Simulation summary

Within HSE06 on r2SCAN+rVV10 geometries, polar orthorhombic (Pca21) ZrO2 with Zn on 3.12% of the cation sites and compensating vacancies on 1.56% of the O sites ((001) film, -2% biaxial strain, one Zr31ZnO63 SQS, lowest-barrier unconstrained switching path found, 32 f.u.) is found to have a calculated energy band gap (at the transition state) of 5.11 eV.

Within LAK on r2SCAN geometries, MgZnO2 (Pmc21) with Nb on 6.25% of the Mg sites (1.3×10²¹ cm⁻³) (ordered alloy, periodic array of neutral dopants, at the undoped r2SCAN lattice, no spin-orbit coupling) (remark: the same calculation in HSE06 missed its lab check) is found to have a Fermi level position with respect to the valence band edge (EF − Ev) of 3.922 eV, an increase in the optical absorption threshold energy of 1.075 eV, an optical effective mass of electrons m*_opt of 0.515 mₑ and a plasma energy Ep without background dielectric screening of 1.88 eV.

Within PBEsol on r2SCAN geometries, the recoil ejection of O from the surface of monoclinic HfO2(001), bare and reconstructed (momentum imparted along the outward normal to O lying 2.13 Å below the uppermost atom and held to the surface by 4 O-Hf bonds, 1.06 nm² surface cell at 0 K) (remark: not checked against measurements) is found to have an E_removal (neutral O to infinite separation, unrelaxed) of 9.89 eV.

Within ωB97M-V/SMD//B3LYP-D4, the aqueous cleavage of the Si-N bond of Si(NH2)2(OH)-NHSiH3 (a cluster model of silicon nitride) by H3PO4 (3 further explicit waters, etchant at 1 mol/L, associative path) (remark: this method missed its lab check) is found to have a Gibbs energy ΔG at 25 °C of the third intermediate (an adduct) referenced to infinitely separated reactants of -37.9 kJ mol⁻¹, a Gibbs free energy of the fourth transition state (3 H transfers) relative to the separated reactants at 25 °C of -1.9 kJ mol⁻¹, a ΔG(separated reactants → adduct Int4) at 25 °C of -51.9 kJ mol⁻¹ and a free energy of TS5 (Si-N bond breaking) at 25 °C with respect to the separated reactants of -20.3 kJ mol⁻¹.

a P4mm PbTiO3(001) ferroelectric capacitor with RuO2-terminated SrRuO3(001) top and bottom electrodes in short circuit (film of 17 cation layers ending in PbO, SrRuO3 (cubic perovskite) electrodes matched to the film's in-plane lattice, ideal abrupt monodomain model, Ca substituted for every terminal cation at the top interface, polarized toward the bottom interface, layers indexed from the top interface) was studied in r2SCAN+rVV10 (remark: not checked against measurements), where its out-of-plane polar off-centering of cations relative to anions in cation plane 13 equals 0.28 angstrom, its out-of-plane polar off-centering of cations relative to anions in cation plane 14 equals 0.23 angstrom, its out-of-plane polar off-centering of cations relative to anions in cation plane 15 equals 0.28 angstrom, its out-of-plane polar off-centering of cations relative to anions in cation plane 16 equals 0.22 angstrom and its out-of-plane polar off-centering of cations relative to anions in cation plane 17 equals 0.29 angstrom.

The Rh_Ti defect in TiSi2 in Cmcm was studied in DFT-r2SCAN (remark: not checked against measurements), where its Rh impurity formation energy, referenced to bulk Rh and bulk Ti equals 1.90 eV.

One impact of a neutral 25 eV Ne atom on p(2×2)-reconstructed Si(100) (initially bare, buckled dimers) after an uptake of 13.5 F atoms nm⁻² (at normal incidence onto a 0 K slab, aimed 0.1 Å from the highest Si, flight line 1.30 Å from F (height 0.8 Å above the top) and 1.50 Å from F (height 0.6 Å above the top)) was studied in PBEsol on r2SCAN geometries (remark: not checked against measurements; one trajectory, not a mean), where its net energy change of the relaxed slab plus any departed species at rest, relative to the pristine slab and the free projectile equals 3.15 eV.

Within transition-state theory on ωB97M-V//r2SCAN+rVV10, the reaction O-Sn(iPr)(NMe2)2* + H2O → O-Sn(iPr)(NMe2)(OH)* + HNMe2 (co-reactant's ligand exchange; following O-H* + Sn(iPr)(NMe2)3 → O-Sn(iPr)(NMe2)2* + HNMe2; the grafted Sn is bonded to one O and two OH of the surface) on hydroxylated β-Ga2O3(010) with a terminal-OH coverage of 5.8 per nm² and a bridging-OH coverage of 5.8 per nm² (A = 1.37 nm² per surface cell) (remark: r2SCAN+rVV10 missed its lab check on barriers; a barrierless path may exist; a higher saddle may lie on the way; the barrier may be largely the molecule's release from another site; the products lie above the transition state; the reference surface relaxed to a lower form) is found to have a common logarithm of the barrier-crossing frequency per free site, in s⁻¹, from the gas at 1 Torr and 200 °C of 0.0, a common logarithm of the barrier-crossing frequency per free site, in s⁻¹, from the gas at 1 Torr and 300 °C of 0.1, a common logarithm of the barrier-crossing frequency per free site, in s⁻¹, from the gas at 1 Torr and 400 °C of 0.3, a log10 of the rate constant in s⁻¹ from the adsorbed state at 100 °C of -1.5, a log10 of the rate constant in s⁻¹ from the adsorbed state at 200 °C of 1.4 and a log10 of the rate constant in s⁻¹ from the adsorbed state at 300 °C of 3.3.

Within PBEsol + non-self-consistent spin-orbit coupling on rescaled r2SCAN geometries, an isolated [001] nanowire with a diameter of 0.93 nm, made of PdSi in Pnma (wire stoichiometry Pd14Si14, 28 atoms in the 1D unit cell, temperature 300 K, axial current flow) (remark: not checked against measurements; partly reconstructed from the ideal cut) is found to have a Sharvin conductance of 1.99 G₀, a specific ballistic conductance Gb/A of 0.231 ×10¹⁵ S/m², a conductance per unit cross section relative to bulk in the ballistic limit of 0.501 and a (σ/τ)/(σ/τ)_bulk at equal constant τ of 0.206.

Within DFT-r2SCAN, an O atom (bonded to 3 Ga; 3.86 Å from the defect) at interstitial H (charge +1; as a hydroxyl; nearest metals In at 2.5 Å, Ga at 2.6 Å, In at 2.6 Å, Ga at 2.8 Å and In at 2.8 Å) in a-InGaO (In:Ga = 2:1) (remark: not checked against measurements; a learned potential made the glass; without the cell's charged background, about 0.2 eV higher per unit of positive charge; with the core hole its sign may differ) is found to have an initial-state O 1s binding energy relative to the average for oxygen in the defect-free film of 0.37 eV and an initial-state contribution to the O 1s binding energy shift, referenced to the same atom with no defect present of 0.14 eV.

Within G0W0@ωB97X-D3(BJ)//ωB97X-D3(BJ), gaseous SeCl3 (name: selenium trichloride) (remark: not checked against measurements) is found to have an ionization energy of occupied level 7, counted from the highest, degenerate levels grouped of 12.5 eV, an ionization energy of occupied level 8, counted from the highest, degenerate levels grouped of 13.1 eV, an ionization energy of occupied level 9, counted from the highest, degenerate levels grouped of 13.9 eV, an ionization energy of occupied level 10, counted from the highest, degenerate levels grouped of 14.5 eV, an ionization energy of occupied level 11, counted from the highest, degenerate levels grouped of 15.4 eV and an ionization energy of occupied level 12, counted from the highest, degenerate levels grouped of 15.6 eV.

SiH4/Si-terminated Mo3Si(110) with an F precoverage of 17.7 nm⁻² (in-plane cell area 1.35 nm²) was studied in RPBE//rev-vdW-DF2 (remark: the same calculation in rev-vdW-DF2 missed its lab check on clean surfaces; the surface itself rearranges; it may split as it lands; it binds differently on the clean surface), where its adsorption energy relative to that on the clean surface (positive = destabilized) equals 0.91 eV.

Within HSE06 ΔSCF on r2SCAN+rVV10 geometries, a surface Si atom (bonded to 3 N, and to O of the adsorbate; 0.3 Å below the adsorbate-free surface's top heavy atom; Si-N 1.70 to 1.76 Å, Si-adsorbate O 1.65 Å) beside intact adsorbed Si(OEt)4 on bare β-Si3N4(0001) (coverage 0.67 per nm²) (remark: its lab check passed, but had no case like this; the surface is metastable, as it has a lower form; partly dissociated, with a bond stretched by over 18%) is found to have a Si 2p3/2 core ionization energy (relative to the vacuum level of the surface with no adsorbate, calibrated using one experimental peak) of 107.81 eV and a Si 2p3/2 binding energy shift relative to the substrate peak of 1.00 eV.

an N vacancy with added F near the interface of Si3N4 on the polar faces of GaN (6.0 Å into the GaN from interface 2, the N face, (000-1), of GaN against Si3N4) was studied in DFT-HSE06 (remark: one site in one model), where its integrated spin density in charge state +2 equals 0.00 μ_B, its nearest-neighbour distance of the F atom (F–Ga), q = +2 equals 2.166 angstrom and its Q(F) from IAO analysis, charge state +2 equals -0.44 e.

Within r2SCAN+rVV10, the reaction O-H* + FeCp2 → O-Fe(C5H5)* + CpH (first ligand exchange) on hydroxylated (101) surface of α-cristobalite SiO2, 4.9 OH nm⁻², all single silanols (A = 1.63 nm² per surface cell) (remark: not checked against measurements) is found to have a ΔE_ads before reaction (negative if bound) of -0.74 eV, a reaction energy from separated reactants to separated products of 1.26 eV and an energy change from the separated reactants to the separated products, at the energetically preferred site found of 1.11 eV.

Within rev-vdW-DF2, HCOO adsorbed on the Ru(0001) surface precovered with 9.8 × 10^14 O atoms/cm² (in-plane cell area 1.02 nm²) is found to have a net QTAIM charge on the adsorbate of -0.49 e, a ΔWF on adsorption of -0.36 eV and a wavenumber of the stiffest harmonic adsorbate mode of 2985 1/cm.